Computed values

formula	space group	case	functional	remark	result
WC-type HfS	-	-	DFT-LDA	doubtful	electronic DOS in a window of about ±0.2 eV centered on the Fermi energy 0.071 states/eV per atom
Co6ZrSiGe5	P-6m2	+1% uniaxial strain along [1-100]	PET-OMat-S (machine-learned potential)	-	E_strain 0.943 meV/atom; uniaxial stress (tension positive) 2.361 GPa
WMoS3Se	P3m1	(0001)-plane biaxial strain: -1.5%	HSE06@PBE	-	calculated E_g^dir 2.048 eV
LaBiFe2O6	R3	(0001)-plane biaxial strain: +2%	DFT-LDA	-	magnetization M 0.00 μB per atom
TiWO5	Pmn2_1	-	r²SCAN	-	longest center-to-vertex distance in the O coordination polyhedron 1.996 Å
Ga2Al2As3Bi	Pm	uniaxially strained by +1% along [100]	GFN1-xTB (tight binding)	-	volume per atom 26.5 Å3/atom
MgCdZn2O4	P3m1	(0001)-plane biaxial strain: -0.75%	GGA-PBEsol	-	calculated band gap 0.37 eV
B2NP	P-6m2	-	rev-vdW-DF2	without LO-TO splitting	highest phonon wavenumber at q = 0 (without LO–TO splitting) 1339 cm⁻¹
VPtS4	P-3m1	-	DFT-LDA	doubtful: it includes the strain energy of another functional's geometry	formation energy -0.71 eV per atom
LiSbO3	R-3	lattice parameters set to LiBiO3 values	r2SCAN+D4	-	direction-averaged hole mass m_h (harmonic mean) 3.613 mₑ
BiSbAs2O10	P-1	(100)-plane biaxial strain: -1%	HSE06@PBE	-	calculated band gap 2.54 eV
AlB5N6	Amm2	-	PBE+D3(BJ)	-	volume per atom 9.8 Å3/atom
Na2PbSnO4	P-6m2	at 5 GPa	SevenNet-l3i5 (machine-learned potential)	-	volume per atom 15.3 Å3/atom
Ga4TeSe2S	P3m1	-	GW (G₀W₀@PBE)	-	calculated band gap 1.39 eV
CsInSe3	P2_1/c	-	GGA-PBE	doubtful: it includes the strain energy of another functional's geometry	formation energy -0.72 eV per atom
MgLaAlO4	I4mm	-	SCAN	-	direction-averaged hole mass m_h (harmonic mean) 2.033 mₑ